NbSSe, two-dimensional crystal, +1.5% biaxial strain in its plane / PET-OMat-S (machine-learned potential) / E_strained − E_unstrained: 5.439 meV/atom / mean in-plane stress (σ_xx + σ_yy)/2 (negative in compression): 1.606 N/m
chalcopyrite TlCuSe2, -0.75% biaxial strain in the (110) plane / PBEsol / E_strained − E_unstrained: 0.866 meV/atom / average in-plane normal stress (+ tensile, − compressive): -0.679 GPa
monoclinic Mo2W2Ta (space group #12), +0.8% biaxial strain in the (001) plane / PET-OMat-S (machine-learned potential) / E_strained − E_unstrained: 2.365 meV/atom / average in-plane normal stress (+ tensile, − compressive): 2.927 GPa
rhombohedral Bi5Sb3 (space group #160), +1.6% uniaxial strain along [11-20] / PW91 / E_strained − E_unstrained: 1.375 meV/atom / σ (uniaxial, tension positive): 0.819 GPa
hexagonal WC (space group #186), +2% biaxial strain in the (0001) plane, other dimensions held / r²SCAN (remark: doubtful) / E_strained − E_unstrained: 14.95 meV/atom
cubic MnRb2F6 (space group #225), +1.6% biaxial strain in the (111) plane, other dimensions held / PET-OMat-S+D3(BJ) (machine-learned potential) / E_strained − E_unstrained: 1.115 meV/atom / average in-plane normal stress (+ tensile, − compressive): 0.613 GPa
ZrTi3Si4 (space group Pm), +1.8% shear strain between [100] and [010] / MACE-MPA-0 (machine-learned potential) / E_strained − E_unstrained: 1.286 meV/atom / shear stress component: 1.470 GPa
orthorhombic ZrHf3O8 (space group #25), +2.4% biaxial strain in the (100) plane, other dimensions held / PBE / E_strained − E_unstrained: 12.90 meV/atom / average in-plane normal stress (+ tensile, − compressive): 7.433 GPa
Sc2InGaO6 (space group P-3m1), -1.6% biaxial strain in the (0001) plane / MACE-MPA-0+D3(BJ) (machine-learned potential) / E_strained − E_unstrained: 7.568 meV/atom / average in-plane normal stress (+ tensile, − compressive): -6.334 GPa
hexagonal Ga2Y (space group #191), -3% uniaxial strain along [0001] / MACE-MPA-0 (machine-learned potential) / E_strained − E_unstrained: 2.947 meV/atom / σ (uniaxial, tension positive): -1.334 GPa
2H-WSe2 (space group #194), -0.5% biaxial strain in the (0001) plane / GFN1-xTB (tight binding) / E_strained − E_unstrained: 0.604 meV/atom / average in-plane normal stress (+ tensile, − compressive): -1.037 GPa
orthorhombic Mo3WS8 (space group #44), +1.8% shear strain between [100] and [001] / PET-OMat-S+D3(BJ) (machine-learned potential) / E_strained − E_unstrained: 1.431 meV/atom / shear stress component: 1.458 GPa
RuCoNiSi6 (space group P3m1), +3% biaxial strain in the (0001) plane / MACE-MPA-0 (machine-learned potential) / E_strained − E_unstrained: 14.74 meV/atom / average in-plane normal stress (+ tensile, − compressive): 5.739 GPa
orthorhombic Ni5PtCoMn (space group #47), -1.5% biaxial strain in the (001) plane / PET-OMat-S (machine-learned potential) / E_strained − E_unstrained: 5.883 meV/atom / average in-plane normal stress (+ tensile, − compressive): -5.429 GPa
rhombohedral Sn4S7Se (space group #160), -0.8% biaxial strain in the (10-10) plane / LDA / E_strained − E_unstrained: 0.944 meV/atom / average in-plane normal stress (+ tensile, − compressive): -0.763 GPa
hexagonal SiO2 (space group #181), +0.8% biaxial strain in the (0001) plane / Vashishta (force field) / E_strained − E_unstrained: 0.436 meV/atom / average in-plane normal stress (+ tensile, − compressive): 0.621 GPa
Y2HfSiO7 (space group Cm), +1% uniaxial strain along [001], other dimensions held / LDA / E_strained − E_unstrained: 0.479 meV/atom / σ (uniaxial, tension positive): 1.466 GPa
hexagonal TiZr2C (space group #194), -1.6% biaxial strain in the (0001) plane / PET-OMat-S (machine-learned potential) / E_strained − E_unstrained: 7.717 meV/atom / average in-plane normal stress (+ tensile, − compressive): -4.504 GPa
tetragonal BiCdBaF (space group #129), -1% uniaxial strain along [001] / r²SCAN / E_strained − E_unstrained: 0.246 meV/atom / σ (uniaxial, tension positive): -0.288 GPa
rhombohedral InSc4N5 (space group #166), -3% biaxial strain in the (0001) plane, other dimensions held / MACE-MPA-0 (machine-learned potential) / E_strained − E_unstrained: 35.79 meV/atom / average in-plane normal stress (+ tensile, − compressive): -17.47 GPa
rhombohedral In7Ni4Sb (space group #160), +1.2% biaxial strain in the (0001) plane / CHGNet 0.3.0 (machine-learned potential) / E_strained − E_unstrained: 0.796 meV/atom / average in-plane normal stress (+ tensile, − compressive): 0.520 GPa
rhombohedral SnMgCSe (space group #160), -0.8% uniaxial strain along [11-20] / RPBE / E_strained − E_unstrained: 0.289 meV/atom / σ (uniaxial, tension positive): -0.502 GPa
tetragonal W2GeSi3 (space group #109), -1% uniaxial strain along [001] / MACE-MPA-0 (machine-learned potential) / E_strained − E_unstrained: 2.261 meV/atom / σ (uniaxial, tension positive): -5.239 GPa
trigonal MoWSe2Te2 (space group #156), -2.4% uniaxial strain along [1-100], other dimensions held / PBE+D3(BJ) / E_strained − E_unstrained: 6.923 meV/atom / σ (uniaxial, tension positive): -4.324 GPa